{"formula": "Al3Ir", "sg": "Cmcm", "xc": "DFT (LDA)", "density of states within about 0.4 eV of the Fermi level [states/eV per atom]": 0.226}